DFT results

Within optPBE-vdW, substitutional Cl on the S site (site 1 of 3) in a sheet of ordered ZrS1.5Se0.5 (1 in 18) (remark: doubtful: it includes the strain energy of another functional's geometry) is found to have an energy of substitution of -0.4 eV.